Simulation summary

At the PET-OMat-S (machine-learned potential) level, CoCdO2 (R-3m) shows a C44 of 48.90 GPa.
At the PET-OMAD-S (machine-learned potential) level, Ag2CuIn (P3m1) shows a C44 of 38.67 GPa, a Poisson's ratio from the Hill-averaged bulk and shear moduli of 0.378, a longitudinal sound speed in the polycrystalline material of 3.727 km s⁻¹, a vt (polycrystal) of 1.651 km s⁻¹ and a Debye temperature from elastic constants of 216.3 K.